Computed values

Calculations on a V_Sb⁰ center in BaZnBiSb (C2/m, monoclinic) (32-atom cell) with optB88-vdW yield a density of states within about 0.4 eV of the Fermi level of 0.265 states/eV per atom.